Simulation summary

rhombohedral MgV₂ZrO₆ (R3), collinear AFM, moments changing sign from one (101̄0) plane to the next
functional: DFT (r2SCAN)
mean atomic volume: 10.8 A^3/atom

trigonal InGaAlP₃ (P3m1)
functional: DFT (PBEsol)
electron effective mass m*: 0.12 mₑ

trigonal Ti₂SiCrC₄ (P3m1)
functional: DFT (PBEsol)
mean atomic volume: 11.6 A^3/atom

monoclinic Mg₂Co₂Ga₃ (C2/m), (001) biaxial strain, ε = +1%
functional: DFT (r2SCAN)
cell length a: 9.453 Å
b-axis lattice constant: 3.764 Å
unit-cell edge length c: 6.588 Å
D_calc: 5.824 g cm⁻³
average nearest-neighbor distance: 2.452 Å
min. Ga–1NN distance: 2.331 Å

monoclinic KAgHgS₂ (C2/m), +3% biaxial strain in (010), no Poisson relaxation
functional: DFT (PBEsol)
remark: doubtful
hole effective mass mh* harmonically averaged over directions: 0.218 mₑ

hexagonal ordered Y₂In₀.₅Ga₀.₅N (P6̄m2)
functional: BEEF-vdW
mean atomic volume: 20.8 A^3/atom

monoclinic Cu₄Rh₂NiAl₇ (C2/m)
functional: DFT (PBEsol)
remark: without LO-TO splitting
top zone-centre optical mode: 347 cm-1

tetragonal Cs₂MnF₅ (P4/mmm)
functional: DFT (PBEsol)
remark: not the ground state; doubtful: the gap is so narrow that the bands may be inverted
electron effective mass m*: 3.40 mₑ

Pd4Cu5 (C2/m), on the lattice of Pd4Ag5
functional: DFT (r2SCAN)
average DOS within approximately ±0.2 eV of the Fermi level: 0.373 states/eV per atom

monoclinic Ti₆C₃N₂ (C2/m), (010) biaxial strain, ε = -2%
functional: DFT (PBEsol)
average DOS within approximately ±0.4 eV of the Fermi level: 0.341 states/eV per atom
E_strained − E_unstrained: 14.17 meV/atom
average in-plane stress (tensile positive): -10.91 GPa

IrCo5Ni (Cmmm), +1% biaxial strain in the (100) plane
functional: DFT (r2SCAN)
remark: doubtful
E_strained − E_unstrained: 1.768 meV/atom
average in-plane stress (tensile positive): 2.474 GPa

VPt5Ag2 (I4/mmm)
functional: PET-OMat-S (machine-learned potential)
polycrystalline shear modulus in the Voigt-Reuss-Hill approximation: 60.49 GPa
VRH Young's modulus: 163.2 GPa
elastic tensor component C11: 245.6 GPa
elastic tensor component C12: 152.3 GPa
elastic tensor component C13: 151.9 GPa
elastic tensor component C33: 220.8 GPa

Ge₂Bi₂S₅, two-dimensional (2D) nanosheet
functional: TASK
hole effective mass mh* harmonically averaged over directions: 1.166 mₑ

In4Ge4Te3S (Pm)
functional: HSE06+D3(BJ)
calculated band-gap energy: 0.45 eV

orthorhombic Nb₂PtNi₃ (Pmm2)
functional: PET-OMat-S (machine-learned potential)
remark: without LO-TO splitting
top zone-centre optical mode: 227 cm-1

trigonal TaV₅ (P3̄m1)
functional: DFT (PBEsol)
mean atomic volume: 13.9 A^3/atom

tetragonal ordered Cs₁.₅Rb₀.₅O (P4̄m2)
functional: r2SCAN+rVV10
hole effective mass mh* harmonically averaged over directions: 2.365 mₑ

tetragonal RbGeO (I4/mmm)
functional: DFT (r2SCAN)
D_calc: 3.631 g cm⁻³
average nearest-neighbor distance: 2.142 Å
cell length a: 4.064 Å
unit-cell edge length c: 19.29 Å
average nearest-neighbor distance at the 2-coordinate Ge site: 2.289 Å

tetragonal ordered BaS₀.₅Te₀.₅ (P4/nmm)
functional: hybrid DFT (HSE06)
calculated band-gap energy: 2.58 eV

monoclinic ordered Ba₀.₅Sr₀.₅BiO₃ (Cm)
functional: MS1
mean atomic volume: 16.4 A^3/atom

orthorhombic ordered Cd₀.₂Hg₀.₂Zn₀.₆Se (Imm2), +3% biaxial strain in (001), no Poisson relaxation
functional: DFT (PBEsol)
remark: doubtful: the gap is so narrow that the bands may be inverted
electron effective mass m*: 0.03 mₑ

orthorhombic SrCaCuP₂ (Cmc2₁)
functional: DFT (r2SCAN)
average DOS within approximately ±0.2 eV of the Fermi level: 0.529 states/eV per atom

tetragonal Mg₂GdLi (I4/mmm), in the unit cell of Mg₂GdAg
functional: WC
net magnetic moment μ: 0.00 Bohr magnetons per atom

Zn5Se4Te (Immm)
functional: DFT (r2SCAN)
remark: doubtful
average DOS within approximately ±0.2 eV of the Fermi level: 0.138 states/eV per atom

CaHfN2 (I41/amd)
functional: PET-OMAD-S (machine-learned potential)
E_f: -1.65 eV/atom

monoclinic Ir₂Co₈NiRh (C2)
functional: MS-B86bl
average DOS within approximately ±0.4 eV of the Fermi level: 1.029 states/eV per atom
near-EF spin polarization: -40.42 %
largest atomic spin magnetic moment: 1.934 μB

tetragonal CsIn₃ (I4̄m2), -1.5% strain along the [001] axis, no transverse cell relaxation
functional: hybrid DFT (HSE06)
calculated band-gap energy: 0.25 eV

tetragonal NaInSnTe₄ (I4̄)
functional: evGW0@r2SCAN
calculated minimum vertical band gap: 2.654 eV

rhombohedral ZnMn₂TiO₆ (R3)
functional: PBEsol+DMFT
largest persistent d-electron local moment in the paramagnet: 4.781 μB
largest instantaneous d-electron local moment: 4.803 μB

tetragonal SrPbBi₂ (P4/mmm)
functional: DFT (PBEsol)
average DOS within approximately ±0.2 eV of the Fermi level: 0.594 states/eV per atom
⟨vF⟩: 6.890 10⁵ m/s

tetragonal Co₂NiGeSi₂ (P4/mmm)
functional: MACE-MPA-0 (machine-learned potential)
E_f: -0.27 eV/atom

trigonal Ti₆Sc₂N (P3̄m1)
functional: DFT (r2SCAN)
E_f: -0.42 eV/atom